LAK on r2SCAN geometries gives an O atom (bonded to 4 Zn; 3.20 Å from the defect) at interstitial H (charge +1; as a hydroxyl; nearest metals Zn at 2.4 Å, Ga at 2.4 Å, Zn at 2.5 Å, Zn at 2.7 Å and Ga at 2.9 Å) in amorphous Ga-Zn oxide (Ga:Zn = 1:2) (remark: such values missed their lab check; a learned potential made the glass) a quadrupole coupling C_Q of ¹⁷O of 2.18 MHz. r²SCAN gives zinc hopping between interstitial positions in TaN (tantalum nitride) [P-6m2] a Bader charge of Zn (in the lowest state) of 0.03 e, a magnetic moment of Zn (in the lowest state) of 0 μB, a relaxation volume (in the lowest state) of 15.4 Å³, a shortest Zn-N distance (in the lowest state) of 1.87 Å and a shortest Zn-Ta distance (in the lowest state) of 2.37 Å. transition-state theory on r2SCAN+rVV10 gives a single ruthenium adatom at the B-type step edge, with its triangular microfacet, on silver (111) (remark: this method missed its lab check on barriers; the adatom is metastable, as it's lower once it enters or rearranges the surface) a rate per path of hopping along the step's foot (25 °C) of 30000 s⁻¹, a rate per path of hopping along the step's foot (100 °C) of 1.1e+06 s⁻¹, a rate per path of hopping along the step's foot (250 °C) of 7.3e+07 s⁻¹ and a rate per path of hopping along the step's foot (400 °C) of 7.3e+08 s⁻¹. optB88-vdW on rev-vdW-DF2 geometries gives an ordered monolayer of the thiol C6HF5S (R-SH → RS* + H*, R = pentafluorophenyl, H* on a surface anion) on pristine anatase TiO2(101) (2.58 molecules per nm², 1 per cell) (remark: not checked against measurements) a reaction energy per molecule (from the uncoated surface and the gas, negative if favourable) of -1.33 eV. ωB97M-V/SMD//B3LYP-D4 gives the splitting of the silicon–oxygen bond in SiF3-OH by the joint action of H3PO4 and the H3O⁺ cation in water (3 further explicit waters, etchant at 1 mol/L, its parts already together, associative path) (remark: this method missed its lab check) a Gibbs energy barrier at 25 °C (largest rise from the reactants or any minimum reached first) of 58.3 kJ/mol and a log10 of the Eyring rate per bond in s⁻¹ (25 °C, 1 mol/L of preassociated etchant) of 2.6. HISS + one-dimensional multiphonon theory with HSE06 coupling gives the (C_{Ge} + C_{Ge}) complex in diamond-cubic germanium [Fd-3m] (net spin 1 μB at charge -1 and 0 μB at charge -2) (remark: the spin is unsure; the pair isn't bound at some charges; from an extrapolated curve; other routes probably dominate; such values missed their lab check badly, and real capture can be far faster) a direct multiphonon capture cross-section at 300 K (hole capture at charge -2) of 4.6e-23 cm². RPBE predicts that grain boundary diffusion of Cl along the Σ5 (210)[001] symmetric tilt grain boundary in fcc Cu (remark: the same calculation in r2SCAN missed its lab check) has a segregation energy from its most stable site in bulk Cu (negative if bound) of -1.20 eV. rev-vdW-DF2//r2SCAN+rVV10 predicts that RuO4 on clean GaN(10-10) (coverage 1.01 per nm², intact) (remark: not checked against measurements; the gap nearly closes, so it's sensitive to the cell and method; at best metastable, as a reacted form is lower in r2SCAN+rVV10) has an adsorption energy (negative if bound) of -1.85 eV.